DFT results

Task: estimate the GFN1-xTB (tight binding) result for ordered Sn₀.₂Si₀.₈C [P3m1] (-2% uniaxial deformation along [0001]).
Answer: volume 12 Å³ per atom

Q: What does r²SCAN give for Ti2NbVSi4 [Pmmm]?
A: The density is 5.083 g/cm³, the mean distance to the nearest neighbour is 2.544 Å, the lattice constant a is 3.517 Å, the lattice constant b is 4.376 Å, the lattice constant c is 7.472 Å and the mean distance from the Nb site to its 12 nearest neighbours is 2.777 Å.

Task: estimate the HSE06 result for PtPdTe₄ [P2₁/c] (-1.2% uniaxial deformation along [001]).
Answer: calculated band gap 0.0 eV

Task: estimate the AM05 result for HfMoN₂ [P3m1].
Answer: density of states within about 0.4 eV of the Fermi level 0.360 states/eV per atom